crystal	space group	case	method	bulk modulus [GPa]
CrAs2	P-6m2	-	r2SCAN	108
ReW3Se7Te	P3m1	-	r²SCAN+D3(BJ)	50
Lu2C	R-3m	at the lattice parameters of Y2C	r2SCAN	46
Co2WSi3	P-4m2	-	PET-OMat-S (machine-learned potential)	199
AuPbBi	F-43m	-	MACE-MPA-0 (machine-learned potential)	51
Ca3Cu2Zn2P4	P-3m1	-	PET-OMAD-S (machine-learned potential)	75
K2SiH6	Fm-3m	-	r2SCAN	21
Rb2NbCl6	Fm-3m	at the lattice parameters of Rb2NbBr6	r2SCAN	4